Simulation summary

According to rev-vdW-DF2, the Cu_Nb defect in C15 Cr2Nb (Fd-3m, no. 227) (1 in every 8 substituted) (remark: doubtful: it includes the strain energy of another functional's geometry) has a substitution energy of 1.00 eV.
According to SG4, the Cl_Te defect in PtTe (R-3m, no. 166) (1 in every 14 substituted) (remark: doubtful: it includes the strain energy of another functional's geometry) has a substitution energy of 0.69 eV.